Simulation summary

monoclinic HfTiCl8 (P2) / vdW-DF-cx (remark: doubtful: it includes the strain energy of another functional's geometry) / energy of mixing from HfCl4 and TiCl4 in the P2/c structure 0.961 meV/atom